Simulation summary

With DFT-LDA, we obtain for NiCuSb2 [P-3m1] a DOS within ~0.4 eV of E_F of 0.393 states/eV per atom.
Calculations on a neutral Fe-on-Co antisite defect in CoFe [R-3m] (32-atom cell, Fe-rich) with MACE-MPA-0 (machine-learned potential) yield a ΔE_f of 0.25 eV.
Calculations on Zr2Br7Cl [P1] with DFT-LDA yield a volume per atom of 29.2 Å³ per atom.
With PET-OMat-S (machine-learned potential), we obtain for WMoSTe3 [Imm2] (remark: doubtful: it includes the strain energy of another functional's geometry) an E_form of -0.29 eV/atom.
Calculations on a (010)-oriented surface of CoPtAl2 [Pmc2_1] (5.2 Å film) with DFT (PBEsol) yield an average nearest-neighbor distance of 2.408 Å, a distance between the top and bottom atomic planes of the slab of 4.035 Å and a min. internuclear distance of 2.384 Å.
Calculations on a (010)-oriented surface of TiTaSi4 [P2_1/m] (5.3 Å film) with DFT-LDA yield a work function of 4.76 eV.
Calculations on Zr2SnGeO8 [I-42m] with DFT (PBE) yield an E_form of -2.48 eV/atom.
Calculations on matlockite-type BaFCl [P4/nmm] with HSE06@PBE yield a theoretical bandgap of 6.81 eV.
Calculations on a neutral vacancy on the Ge sublattice in a sheet of GeH (germanium monohydride) (36-atom cell) with optB86b-vdW yield an E_vac − E_CBM of 4.73 eV.
With DFT (PBE), we obtain for CsCl-type SiRu [Pm-3m] a DOS within ~0.4 eV of E_F of 0.155 states/eV per atom.
With HSEsol, we obtain for tetragonal SiS2 [I-42d] a theoretical bandgap of 3.95 eV.
With PBE+D3(BJ), we obtain for a Cl atom occupying an O lattice site in α-platinic oxide [P-3m1] (1 in 18) (remark: doubtful) a cell spin magnetic moment of 0.406 μB and a maximum site-projected spin moment of 0.071 μB.
With LAK, we obtain for a two-dimensional crystal of Bi2InSbTe6 (remark: doubtful) a VBM depth below vacuum of 5.03 eV.
Calculations on the (0001) surface of ω-Zr [P6/mmm] (11.4 Å film) with AM05 yield a DOS within ~0.2 eV of E_F of 1.155 states/eV per atom.
With PBE+D3(BJ), we obtain for GaS [P-6m2] a directionally averaged hole effective mass (harmonic mean) of 0.382 m0.
Calculations on CdZn4S4Te [R3m] with SevenNet-l3i5 (machine-learned potential) yield a bulk modulus B of 57 GPa.
Calculations on Sn6SiGeO16 [Immm] with MACE-MPA-0 (machine-learned potential) yield a bulk modulus B of 187 GPa.
With HSE06@PBE, we obtain for a (010)-oriented surface of ordered Sn0.5Si0.5O2 [Cmmm] (16.1 Å film) a theoretical bandgap of 3.23 eV.
Calculations on a W atom occupying a Hf lattice site in rock-salt hafnium(III) nitride (25% W) with SCAN yield a DOS within ~0.4 eV of E_F of 0.364 states/eV per atom.
Calculations on Ag2CeYSe4 [C2/m] with DFT (PBEsol) yield a volume per atom of 23.5 Å³ per atom.
With PET-OMat-S (machine-learned potential), we obtain for NaCuZn2H6 [Fm-3m] (remark: doubtful: the cell and its end members may not have kept one structure) a ΔH_mix relative to NaZnH3 (Pm-3m) and CuZnH3 (Pm-3m) of -0.340 meV atom⁻¹.
With PET-MAD-S 1.6 (machine-learned potential), we obtain for the (100) surface of Lu4S5O [C2] (4.9 Å film) a surface energy γ of 0.73 J/m^2.
Calculations on an As atom occupying a Se lattice site (site 1 of 2) in Cd3S2Se [Cm] (1 in 6) with PET-MAD-S 1.6 (machine-learned potential) yield a substitution energy E_sub of 2.03 eV.
With HSE06 hybrid DFT, we obtain for a (010)-oriented surface of Ge5SSeTe3 [Cm] (4.1 Å film) a theoretical lowest direct band-gap energy E_dir of 1.549 eV.